First-principles data

## half-Heusler BiCuMg
DFT (r2SCAN) results
rigidity modulus: 34 GPa
modulus of elasticity in tension: 88 GPa